DFT results

a-HfO2 with a surface OH coverage of 6.7 per nm², H2O adsorbed on a full inhibitor layer of pivalic acid (bound by tBuCOOH + OH* → C5H9O2* + H2O; 3.3 per nm²), 1.19 nm² periodic slab model by transition-state theory on rev-vdW-DF2//r²SCAN+rVV10 (remark: r2SCAN+rVV10 missed its lab check on layers' densities and losses; includes a rearrangement of the surface; one patch of a glass that a learned potential made) → Arrhenius activation energy for molecular desorption (250 °C) 0.71 eV, log10 of the rate coefficient for molecular desorption in s⁻¹ at 150 °C 8.2, log10 of the rate coefficient for molecular desorption in s⁻¹ at 250 °C 9.9, log10 of the rate coefficient for molecular desorption in s⁻¹ at 350 °C 11.0, log10 of the rate coefficient for molecular desorption in s⁻¹ at 450 °C 11.7